harmonic transition-state theory on optB88-vdW//rev-vdW-DF2 predicts that the reaction CH3CHCH2* → CH3CHCH* + H* on Rh(211) (remark: the same calculation in rev-vdW-DF2 missed its lab check on barriers) has a 200 °C forward rate constant, log10(k/s⁻¹) of 8.9, a 300 °C forward rate constant, log10(k/s⁻¹) of 9.6, a 400 °C forward rate constant, log10(k/s⁻¹) of 10.1, a log10 kb (s⁻¹ per site, unit coverages) at 300 °C of 8.6 and a log10 of the reaction probability per gas-surface collision at 300 °C of 0.0. harmonic transition-state theory on RPBE//rev-vdW-DF2 predicts that the surface reaction SiCl2F2(ads) → SiCl2F(ads) + F(ads) on C49-TiSi2(021) with Si termination (lattice parameters a < c < b) (remark: the reactant is unbound in this method, so this means little) has a 200 °C forward rate constant, log10(k/s⁻¹) of 0.0, a 300 °C forward rate constant, log10(k/s⁻¹) of 2.1 and a 400 °C forward rate constant, log10(k/s⁻¹) of 3.6. harmonic transition-state theory on rev-vdW-DF2 gives Al(CH3)3(ads) → Al(CH3)2(ads) + CH3(ads) on Br-covered Mo(110), initial Br coverage 5.3 atoms nm⁻² (surface cell area 1.12 nm²) (remark: this method missed its lab check on clean surfaces' barriers; the layer rearranges into a higher form than its reference, and a lower one may exist; an adsorbed state may be short-lived; may be too fast, as any rise to the separated fragments isn't counted) a 200 °C forward rate constant, log10(k/s⁻¹) of 10.9, a 300 °C forward rate constant, log10(k/s⁻¹) of 11.2 and a 400 °C forward rate constant, log10(k/s⁻¹) of 11.4. harmonic transition-state theory on r²SCAN+rVV10//rev-vdW-DF2 predicts that N(CH3)3* → CH3N(CH2)CH3* + H* on W(110) (remark: the same calculation in rev-vdW-DF2 missed its lab check on barriers) has a 200 °C forward rate constant, log10(k/s⁻¹) of 8.1, a 300 °C forward rate constant, log10(k/s⁻¹) of 8.9, a 400 °C forward rate constant, log10(k/s⁻¹) of 9.4, a log10 kb (s⁻¹ per site, unit coverages) at 300 °C of -1.4 and a log10 of the reaction probability per gas-surface collision at 300 °C of 0.0. harmonic transition-state theory on optB88-vdW//rev-vdW-DF2 gives the surface reaction PH(ads) → H(ads) + P(ads) on Si-terminated t-MoSi2(112), t = tetragonal (remark: the same calculation in rev-vdW-DF2 missed its lab check on barriers; the surface itself rearranges; the barrier may be too low, as DFT didn't follow the whole path) a 200 °C forward rate constant, log10(k/s⁻¹) of 11.0, a 300 °C forward rate constant, log10(k/s⁻¹) of 11.3, a 400 °C forward rate constant, log10(k/s⁻¹) of 11.5 and a log10 kb (s⁻¹ per site, unit coverages) at 300 °C of 4.7. harmonic transition-state theory on RPBE//rev-vdW-DF2 predicts that AlHCl* → AlH* + Cl* on Ir(111) (remark: a bond is so stretched that an adsorbate may be little more than its pieces; the barrier may be far too high, as the path may not begin at the reactant's lowest pose) has a 200 °C forward rate constant, log10(k/s⁻¹) of -4.7, a 300 °C forward rate constant, log10(k/s⁻¹) of -1.7 and a 400 °C forward rate constant, log10(k/s⁻¹) of 0.5. harmonic transition-state theory on rev-vdW-DF2 gives the reaction CH2CH2CHC* → CHCH2CHC* + H* on Ru(0001) (remark: this method missed its lab check on barriers) a 200 °C forward rate constant, log10(k/s⁻¹) of 10.1, a 300 °C forward rate constant, log10(k/s⁻¹) of 10.6, a 400 °C forward rate constant, log10(k/s⁻¹) of 11.0 and a log10 kb (s⁻¹ per site, unit coverages) at 300 °C of 6.5. harmonic transition-state theory on r²SCAN+rVV10//rev-vdW-DF2 predicts that CH3CH(CH3)OH* → CH3C(CH3)OH* + H* on Cu(111) (remark: the same calculation in rev-vdW-DF2 missed its lab check on barriers; the saddle is mainly another motion than the bond's breaking) has a 200 °C forward rate constant, log10(k/s⁻¹) of 0.4, a 300 °C forward rate constant, log10(k/s⁻¹) of 2.6, a 400 °C forward rate constant, log10(k/s⁻¹) of 4.1, a log10 kb (s⁻¹ per site, unit coverages) at 300 °C of 9.3 and a log10 of the reaction probability per gas-surface collision at 300 °C of -7.6. harmonic transition-state theory on rev-vdW-DF2 predicts that the reaction C6H6* → cyclo[CCHCHCHCHCH]* + H* on Si-terminated tetragonal WSi2(112) (remark: this method missed its lab check on barriers) has a 200 °C forward rate constant, log10(k/s⁻¹) of 1.3, a 300 °C forward rate constant, log10(k/s⁻¹) of 3.6, a 400 °C forward rate constant, log10(k/s⁻¹) of 5.3, a log10 kb (s⁻¹ per site, unit coverages) at 300 °C of -1.0 and a log10 of the reaction probability per gas-surface collision at 300 °C of -5.2. harmonic transition-state theory on optB88-vdW//rev-vdW-DF2 gives the reaction cyclo[CH(SiI2)CHCHCHCH]* → cyclo[CH(SiI)CHCHCHCH]* + I* on Si-terminated PtSi(011) (axes b < a < c) (remark: the same calculation in rev-vdW-DF2 missed its lab check on barriers) a 200 °C forward rate constant, log10(k/s⁻¹) of 8.0, a 300 °C forward rate constant, log10(k/s⁻¹) of 8.9, a 400 °C forward rate constant, log10(k/s⁻¹) of 9.4 and a log10 kb (s⁻¹ per site, unit coverages) at 300 °C of 5.9. harmonic transition-state theory on optB88-vdW//rev-vdW-DF2 predicts that SiClF3* ⟶ SiF3* + Cl* at the Ni-terminated (100) facet of δ-phase Ni2Si (lattice constants b < a < c) (remark: the same calculation in rev-vdW-DF2 missed its lab check on barriers) has a 200 °C forward rate constant, log10(k/s⁻¹) of 8.3, a 300 °C forward rate constant, log10(k/s⁻¹) of 9.0, a 400 °C forward rate constant, log10(k/s⁻¹) of 9.5, a log10 kb (s⁻¹ per site, unit coverages) at 300 °C of 1.6 and a log10 of the reaction probability per gas-surface collision at 300 °C of -2.5. harmonic transition-state theory on optB88-vdW//rev-vdW-DF2 gives the reaction of adsorbed RhF6 with adsorbed SiCl3 to form adsorbed RhF5 and SiCl3F on silicon-terminated RhSi(011) (MnP-type structure with b < a < c) (remark: the same calculation in rev-vdW-DF2 missed its lab check on barriers; no saddle, as the path falls straight to the products; further bonds break past the saddle) a log10 of the forward reaction rate per site in s⁻¹ at unit coverages and 200 °C of 3.3, a log10 of the forward reaction rate per site in s⁻¹ at unit coverages and 300 °C of 4.7, a log10 of the forward reaction rate per site in s⁻¹ at unit coverages and 400 °C of 5.8 and a log10 kb (s⁻¹ per site, unit coverages) at 300 °C of -9.8. harmonic transition-state theory on optB88-vdW//rev-vdW-DF2 predicts that the dissociation of adsorbed CH3NCH2CHN(CH3)CH3 into adsorbed CH3NCH2CHN(CH2)CH3 and H on the Ni/Si-terminated NiSi(111) surface (remark: the same calculation in rev-vdW-DF2 missed its lab check on barriers) has a 200 °C forward rate constant, log10(k/s⁻¹) of 3.3, a 300 °C forward rate constant, log10(k/s⁻¹) of 5.2, a 400 °C forward rate constant, log10(k/s⁻¹) of 6.5 and a log10 kb (s⁻¹ per site, unit coverages) at 300 °C of 2.9. harmonic transition-state theory on RPBE//rev-vdW-DF2 gives the reaction SiN(CH3)2* + H* → HN(CH3)2* + Si* on Si-terminated TiSi(210) (axes b < c < a) (remark: the saddle is only one stage's, and another may be higher; DFT didn't follow the whole path) a log10 of the forward reaction rate per site in s⁻¹ at unit coverages and 200 °C of 1.6, a log10 of the forward reaction rate per site in s⁻¹ at unit coverages and 300 °C of 3.7, a log10 of the forward reaction rate per site in s⁻¹ at unit coverages and 400 °C of 5.2 and a log10 kb (s⁻¹ per site, unit coverages) at 300 °C of 1.5. harmonic transition-state theory on r²SCAN+rVV10//rev-vdW-DF2 predicts that ring ligand loss from adsorbed Ru(cyclo[C(CHCH3)CHCHCHCH]) to give Ru* and cyclo[C(CHCH3)CHCHCHCH]* on the Al termination of RuAl(100) (remark: the same calculation in rev-vdW-DF2 missed its lab check on barriers; DFT didn't follow the whole path; the saddle is mainly another motion than the bond's breaking) has a 200 °C forward rate constant, log10(k/s⁻¹) of -0.4, a 300 °C forward rate constant, log10(k/s⁻¹) of 2.0, a 400 °C forward rate constant, log10(k/s⁻¹) of 3.7 and a log10 kb (s⁻¹ per site, unit coverages) at 300 °C of 8.4. harmonic transition-state theory on optB88-vdW//rev-vdW-DF2 gives the reaction Ti(CH3CH(CH2)CH3)I3* + H* → TiI3* + CH3CH(CH3)CH3* on Al-terminated γ-TiAl(110) (remark: the same calculation in rev-vdW-DF2 missed its lab check on barriers; a lower path, on which other bonds change too, may exist) a log10 of the forward reaction rate per site in s⁻¹ at unit coverages and 200 °C of -1.8, a log10 of the forward reaction rate per site in s⁻¹ at unit coverages and 300 °C of 1.0, a log10 of the forward reaction rate per site in s⁻¹ at unit coverages and 400 °C of 3.0 and a log10 kb (s⁻¹ per site, unit coverages) at 300 °C of -2.1. harmonic transition-state theory on r²SCAN+rVV10//rev-vdW-DF2 predicts that the dissociation of adsorbed AlH3Cl into adsorbed AlH3 and Cl on the Al/Sc-terminated Al3Sc(111) surface (remark: the same calculation in rev-vdW-DF2 missed its lab check on barriers) has a 200 °C forward rate constant, log10(k/s⁻¹) of 9.4, a 300 °C forward rate constant, log10(k/s⁻¹) of 9.9, a 400 °C forward rate constant, log10(k/s⁻¹) of 10.2 and a log10 kb (s⁻¹ per site, unit coverages) at 300 °C of 5.9. harmonic transition-state theory on rev-vdW-DF2 gives the reaction CF2O* → CFO* + F* on Co(0001) (remark: this method missed its lab check on barriers) a 200 °C forward rate constant, log10(k/s⁻¹) of 12.2, a 300 °C forward rate constant, log10(k/s⁻¹) of 12.3, a 400 °C forward rate constant, log10(k/s⁻¹) of 12.4, a log10 kb (s⁻¹ per site, unit coverages) at 300 °C of 2.8 and a log10 of the reaction probability per gas-surface collision at 300 °C of -0.5. harmonic transition-state theory on r²SCAN+rVV10//rev-vdW-DF2 gives the reaction MoO(NH3)Cl* → MoOCl* + NH3* on Mo/N-terminated β-Mo2N(001) (remark: the same calculation in rev-vdW-DF2 missed its lab check on barriers) a 200 °C forward rate constant, log10(k/s⁻¹) of 6.9, a 300 °C forward rate constant, log10(k/s⁻¹) of 8.0 and a 400 °C forward rate constant, log10(k/s⁻¹) of 8.8. harmonic transition-state theory on rev-vdW-DF2 gives the reaction Ti(N(CH3)2)2(Cp)* → Ti(N(CH3)2)2* + (Cp)* on Al-terminated Al3Ti(110) (remark: this method missed its lab check on barriers; the saddle has no imaginary mode on a rigid slab; a much lower path may exist; DFT didn't follow the whole path) a 200 °C forward rate constant, log10(k/s⁻¹) of -3.5, a 300 °C forward rate constant, log10(k/s⁻¹) of -0.4, a 400 °C forward rate constant, log10(k/s⁻¹) of 1.8 and a log10 kb (s⁻¹ per site, unit coverages) at 300 °C of 0.8.